| Formula | Case | Functional | Remark | pre-reaction complex (PRC) formation energy from the free gas molecule and the empty glass host [eV] |
|---|---|---|---|---|
| non-crystalline GeO2 | reaction Ge-O + HCl → Ge-Cl + H-O of one molecule with one Ge-O bond, single reaction site picked for a low TS: breaking bond 1.75 Å, first shell of attacked Ge 4 O, first shell of leaving O 2 Ge, angle at leaving atom 128° | r²SCAN+rVV10 | not checked against measurements; a learned potential made the glass | -0.48 |